First-principles data

compound & system & method & remark & result \\
\hline
amorphous In-Ga-Zn oxide (In:Ga:Zn = 3:2:1) & O atom (bonded to 2 In and 1 Ga; to 2 In and 2 Ga without the defect; 2.67 Å from the defect) at an O vacancy (charge +2; the missing O was bonded to 2 In, 1 Ga and 1 Zn; nearest metals Ga at 2.0 Å, In at 2.1 Å, Zn at 2.2 Å, In at 2.2 Å and In at 3.4 Å) & r2SCAN & such values missed their lab check; a learned potential made the glass & C_Q (e²qQ/h) of ¹⁷O 3.46 MHz; quadrupolar asymmetry parameter η$_{Q}$ 0.56 \\
•Si≡Si3 defect near the Al$_{2}$O$_{3}$/Si(001) interface & 0.5 Å into the Si from interface 2, the lower (001) face of Si against Al2O3, total charge 0, reaction: Si-H + H2O → Si-OH + H2 & HSE06 + transition-state theory with a kT/h prefactor & one path at one site in one model; the reactants have a lower arrangement; not checked against measurements & base-10 logarithm of the zero-point-corrected forward rate in s⁻¹ at 125 °C -8.7; base-10 logarithm of the zero-point-corrected forward rate in s⁻¹ at 400 °C 0.4 \\